DFT results

Compound, Symmetry, Case, Functional, Remark, Result
Cd-Bi compound Cd₂Bi, P6₃/mmc, under 1.5 GPa pressure, r²SCAN+SOC, doubtful, electronic density of states near the Fermi level (within about 0.2 eV) 0.480 states/eV per atom
L10 NiZn, P4/mmm, -2.4% biaxial strain in the (001) plane, DFT-PBE, -, lowest zone-centre optic mode frequency (negative when imaginary) 202.6 1/cm